Simulation summary

Q: What does MACE-MPA-0 (machine-learned potential) give for ordered Ru3ZnSi0.5Ge1.5 (space group I4mm) (remark: doubtful: the cell and its end members may not have kept one structure)?
A: The Ru3ZnSi2–Ru3ZnGe2 mixing energy (P4/mmm endmembers as reference) is 6.874 meV per atom.

Task: estimate the PBEsol result for Ru6Zn2Si3Ge (space group I4mm) (remark: doubtful: the cell and its end members may not have kept one structure).
Answer: Ru3ZnSi2–Ru3ZnGe2 mixing energy (P4/mmm endmembers as reference) 8.824 meV per atom